Simulation summary

NiAg3 (Pm-3m), (111) surface, 6.8 Å film | PBEsol | mean distance to the nearest neighbour: 2.708 Å | distance between the film's outermost nuclei: 4.564 Å | shortest distance between two atoms: 2.653 Å
aluminium arsenide, (1 1 0)-oriented surface, 16.1 Å film | PBEsol | mean distance to the nearest neighbour: 2.449 Å | distance between the film's outermost nuclei: 14.54 Å | shortest distance between two atoms: 2.429 Å
CdTeMoO6 (P-42_1m, no. 113), 2D sheet, 2 layers | PBE+D3(BJ) | mean distance to the nearest neighbour: 1.877 Å | height between the outermost atoms: 17.02 Å | mean spacing of the layers: 9.126 Å
TiCo2Hg (Fm-3m, no. 225), (1 1 0)-oriented surface, 6.4 Å film | PBE | mean distance to the nearest neighbour: 2.469 Å | distance between the film's outermost nuclei: 5.296 Å | shortest distance between two atoms: 2.376 Å
Fe3Ni2 (C2/m, no. 12), (0 0 1)-oriented surface, 5.5 Å film | PBE | mean distance to the nearest neighbour: 2.433 Å | distance between the film's outermost nuclei: 4.215 Å | shortest distance between two atoms: 2.425 Å
Al2GaP2As (P3m1, no. 156), (11-20)-oriented surface, 3.9 Å film | r2SCAN | mean distance to the nearest neighbour: 2.303 Å | distance between the film's outermost nuclei: 2.550 Å | shortest distance between two atoms: 2.276 Å
Zr2GaBi (Amm2, no. 38), (0 1 0)-oriented surface, 3.9 Å film | PBEsol | mean distance to the nearest neighbour: 2.776 Å | distance between the film's outermost nuclei: 3.321 Å | shortest distance between two atoms: 2.642 Å
gadolinium oxyselenide (I4/mmm, no. 139), (1 0 1)-oriented surface, 3.6 Å film | PBEsol | mean distance to the nearest neighbour: 2.278 Å | distance between the film's outermost nuclei: 2.088 Å | shortest distance between two atoms: 2.135 Å
cadmium diarsenate, slab model of the (110) surface, about 11 Å thick, with S for the outermost O | PBEsol | mean distance to the nearest neighbour: 1.835 Å | height between the outermost atoms: 11.24 Å | distance from a replaced site to the nearest atom of the rest of the film: 2.154 Å
MgCdICl3, 2D sheet | PBEsol | mean distance to the nearest neighbour: 2.589 Å | height between the outermost atoms: 3.735 Å | lattice constant a: 7.547 Å | lattice constant b: 13.38 Å | mean distance from Cl to its 3 nearest neighbours: 2.590 Å | mean distance from I to its 3 nearest neighbours: 2.890 Å
FeNiB2 (Amm2, no. 38), (0 1 0)-oriented surface, 5.6 Å film | LDA | mean distance to the nearest neighbour: 1.893 Å | distance between the film's outermost nuclei: 4.104 Å | shortest distance between two atoms: 1.756 Å
titanium orthosilicate (Cmmm, no. 65), (0 1 0)-oriented surface, 12.6 Å film | r2SCAN | mean distance to the nearest neighbour: 1.802 Å | distance between the film's outermost nuclei: 11.95 Å | shortest distance between two atoms: 1.693 Å